First-principles data

Formula, Symmetry, Functional, Formation energy [eV per atom]
TiSnZrS6, P-31c, r²SCAN+rVV10, -1.27